1. La$_2$YbTh$_2$ (space group No. 166), pair: La Th: PET-OMATPES scaled to r2SCAN, in a cluster expansion on structures that the potential relaxed and DFT didn't disordering temperature by a learned potential's cluster expansion, scaled to DFT 697 K, temperature of full disorder by a learned potential's cluster expansion, scaled to DFT 3939 K, share of antisites at 1000 K by a learned potential's cluster expansion, scaled to DFT 27.8 %, ordering energy by a learned potential's cluster expansion, scaled to DFT 36 meV per atom
2. RbCaIrH$_6$ (space group No. 216): r2SCAN volume 13 Å³ per atom